Computed values

compound, case, theory, remark, result
amorphous Si3N4 surface with 4.3 NH2 nm⁻² and 4.3 NH nm⁻², "reaction N-H* + MoCl5 → N-MoCl4* + HCl at a full inhibitor layer of 1,2-ethanedithiol (bound by ethanedithiol + NH2* → C2H5S2* + NH3; 3.4 per nm²), 1.16 nm² of surface per supercell", r2SCAN+rVV10, one patch of a glass that a learned potential made; the reference layer relaxed to a lower form; the slab has a lower form, reacting Mo-N distance at the transition state 2.11 Å; reacting N-H distance at the transition state 1.40 Å; reacting Mo-Cl distance at the transition state 3.79 Å; reacting H-Cl distance at the transition state 1.56 Å
bare W(110), "reaction Mo(NtBu)2(NMe2)2 → Mo(NtBu)2(NMe2)* + NMe2* (Mo(NtBu)2(NMe2)2 = bis(tert-butylimido)bis(dimethylamido)molybdenum) at a full inhibitor layer of 3-hexyne (bound by hexyne → C6H9* + ½ H2; 3.4 per nm²), 1.48 nm² cell", r2SCAN+rVV10, -, reacting Mo-N distance at the transition state 2.95 Å; reacting N-W distance at the transition state 2.26 Å